Simulation summary

When the (11-20) surface of Ga2PAs (P3m1) (7.8 Å film) is calculated with LDA, the conduction band minimum below the vacuum level is 4.09 eV.